Calculated properties

Compound & Symmetry & Method & Interband ε2 (3 eV) & Interband ε2 (5 eV) \\
\hline
tetragonal Ca2Cu3GaGe4 & P-4m2, #115 & r2SCAN & 17 & 7.6 \\